Compound  Symmetry  Functional  Average formation energy E<sub>f</sub> for a vacancy set [eV]
orthorhombic Zr<sub>3</sub>AlN  Cmcm  r2SCAN meta-GGA  2.70